a-In–Ga–Zn–O with cation ratio In:Ga:Zn = 1:2:1, Zn atom (bonded to 5 O at 1.93 to 2.15 Å), defect-free, quenched sample 6
functional: HSE06 on r2SCAN geometries
remark: such values missed their lab check; a learned potential made the glass
C_Q (e²qQ/h) of ⁶⁷Zn: 23.8 MHz

interstitial Cl in amorphous In-Ga oxide (In:Ga = 1:2), mean over sites, Fermi level at the conduction band minimum, against ½Cl2
functional: DFT (r2SCAN)
remark: a learned potential made the glass; not checked against measurements
E_f (q = -1): -0.70 eV

SiI2OCH(CH3)2(ads) → CH3CH(CH3)O(ads) + SiI2(ads) on mixed-terminated (Si/Ti) Ti5Si3(0001)
functional: harmonic transition-state theory on optB88-vdW//rev-vdW-DF2
remark: the same calculation in rev-vdW-DF2 missed its lab check on barriers; the program warned about an electronic state; the saddle has no imaginary mode on a rigid slab
log10(k_1/s⁻¹), forward step, T = 200 °C: 3.0
log10(k_1/s⁻¹), forward step, T = 300 °C: 4.8
log10(k_1/s⁻¹), forward step, T = 400 °C: 6.0
lg(k_rev/s⁻¹) at 300 °C, site-normalised, unit coverages: -5.5

Ru(0001) with a (2×2) O adlayer at quarter-monolayer coverage in hcp hollows, band of the symmetric C-H stretch of CH3 bonded to Pt (2 modes per cell) at the reacting site after the step Pt(MeCp)Me3 → Pt(MeCp)Me2* + Me*, 1.0 nm² cell
functional: DFT (PBEsol)
remark: not checked against measurements; the product may have lower forms
infrared intensity per cell for polarization perpendicular to the surface: 6.5 km/mol

InAlP2 in the P-4m2 structure with 3.12% substitution of In by Si (3.4×10²⁰ cm⁻³), ordered alloy, periodic array of neutral dopants, at the undoped r2SCAN lattice
functional: DFT (r2SCAN)
remark: not checked against measurements
SOC-induced change in E_F − E_CBM (undoped host, rigid-band approximation, same electron concentration): 0.023 eV

α-cristobalite SiO2(101) surface with 4.9 single silanols/nm², etch step (*NH)SiF(CH3)2 + HCl(g) → *NH2 + SiClF(CH3)2(g) (HCl breaking the last Si-N back bond), 1.63 nm² cell
functional: rev-vdW-DF2//r2SCAN+rVV10
remark: r2SCAN+rVV10 missed its lab check on barriers; a higher saddle may lie on the way; the saddle covers only a later part of the step
energy barrier from the adsorbed reactants to the transition state: 0.70 eV
saddle-point energy relative to the separated-reactant asymptote: 0.10 eV

Ta4N3 (I4/mmm, No. 139), F interstitial migration, on the way F takes a site of N and pushes that atom out
functional: r2SCAN+rVV10 on rescaled r2SCAN geometries
remark: not checked against measurements
3D migration energy barrier E_m without zero-point correction: 2.61 eV
activation energy for three-dimensional migration including r2SCAN zero-point energy: 2.61 eV

rocksalt tantalum carbide, vacancy-mediated Cu diffusion on the Ta sublattice, path: the lowest for long-range travel
functional: RPBE
remark: a rival form or path lies close; not checked against measurements
migration volume (positive if pressure raises the barrier): 7.7 Å3
strain derivative of the migration barrier for biaxial strain in the (001) plane (tensile positive), minimum over orientations: -248 meV/%
rate of change of the diffusion barrier with equibiaxial tensile strain in the (001) plane, highest value over orientations: -242 meV/%
smallest signed change in migration barrier per unit tensile strain over all orientations, uniaxial stress along [100]: -105 meV/%
max. dE_m/dε over orientations (uniaxial stress ∥ [100], tensile ε > 0): -101 meV/%

thermal ALD of ZrSi2 on Si-terminated ZrSi2(021) (axes c < a < b) from Zr(N(CH3)2)4, then Si2Cl6, then H2, doses: 10 Pa for 2 s then 100 Pa for 10 s then 100 Pa for 10 s, with 5 s purges
functional: a mean-field microkinetic model on rev-vdW-DF2 (worse than guessing on published processes)
remark: this model missed its lab check; growth from the precursor alone may be false; the model has no sink for the precursor's carbon, so any that stays limits growth; self-limited growth, off the film's composition, with solid C favoured; the precursor alone deposits more if its residues can form a compound; not yet steady; growth that counts as self-limited may still rise with the dose
net GPC (Si, 400 °C): 1.4 atoms/nm²
net GPC (Zr, 400 °C): 1.4 atoms/nm²

sodium interstitial near the heterointerface of an amorphous Al2O3 film on amorphous InGaZnO4, 1.6 Å into the amorphous InGaZnO4 from interface 1, bonded to 4 O at charge +1, Fermi level at the VBM of amorphous InGaZnO4, against bcc Na
functional: DFT (r2SCAN)
remark: one site in one model; not checked against measurements
E_f (q = +1): -3.49 eV

transition state for gas-phase oxidative addition of SiHCl3 to Pt(CH2CHCH2)2 to give PtH(CH2CHCH2)2(SiCl3), singlet path
functional: ωB97X-D3(BJ)
distance between the Si and H atoms of the bond being broken: 1.52 angstrom
MBO(Si–H) for the breaking bond: 0.78
length of the developing platinum–silicon bond: 2.83 angstrom
Mayer bond order between the bond-forming Pt and Si atoms: 0.21
length of the developing platinum–hydrogen bond: 1.85 angstrom
Mayer bond order between the bond-forming Pt and H atoms: 0.18

a-In–Ga–Zn–O with cation ratio In:Ga:Zn = 1:3:2, O atom (bonded to 3 Ga; 2.70 Å from the defect) at interstitial H (charge -1; as H on metal; nearest metals Ga at 1.8 Å, In at 2.1 Å, Ga at 2.5 Å, Zn at 2.6 Å and Ga at 2.6 Å)
functional: DFT (r2SCAN)
remark: such values missed their lab check; a learned potential made the glass; usually not the lowest form at this charge
oxygen-17 quadrupolar coupling C_Q: 5.99 MHz
η_Q: 0.32